compound	symmetry	case	method	result
rhombohedral GaAlNP	R3m	(112̄0) surface plane, 7.1 Å slab	DFT (PBE)	mean distance to the nearest neighbour 1.990 Å; distance between the film's outermost nuclei 6.348 Å; shortest distance between two atoms 1.819 Å
karrooite (MgTi2O5)	Cmcm	(001) surface, 10.0 Å film	DFT (r2SCAN)	mean distance to the nearest neighbour 1.845 Å; distance between the film's outermost nuclei 8.934 Å; shortest distance between two atoms 1.682 Å
hcp Ni	P63/mmc	(0001) surface, 4.0 Å film	DFT (PBEsol)	mean distance to the nearest neighbour 2.407 Å; distance between the film's outermost nuclei 1.949 Å; shortest distance between two atoms 2.407 Å
TeO₂ (tellurium(IV) oxide)	-	slab cut parallel to the (001) plane, approximately 9 Å thick, with Se on the outermost Te sites	DFT (PBEsol)	mean distance to the nearest neighbour 1.801 Å; height between the outermost atoms 7.431 Å; distance from a replaced site to the nearest atom of the rest of the film 1.721 Å
WC-type tantalum(IV) carbide	-	(112̄0) surface plane, 7.6 Å slab	DFT (PBEsol)	mean distance to the nearest neighbour 2.136 Å; distance between the film's outermost nuclei 5.809 Å; shortest distance between two atoms 2.035 Å
CsI3	Pnma	(001) surface, 5.2 Å film	DFT (r2SCAN)	mean distance to the nearest neighbour 3.162 Å; distance between the film's outermost nuclei 5.176 Å; shortest distance between two atoms 2.874 Å
hexagonal RbZnBr₃	P6₃/mmc	(101̄0) surface plane, 12.7 Å slab	DFT (PBEsol)	mean distance to the nearest neighbour 2.775 Å; distance between the film's outermost nuclei 10.48 Å; shortest distance between two atoms 2.556 Å
2H-niobium(IV) sulfide	-	free-standing 2D crystal, 4-layer-thick film	PBE+D3(BJ)	mean distance to the nearest neighbour 2.467 Å; height between the outermost atoms 21.09 Å; mean spacing of the layers 5.984 Å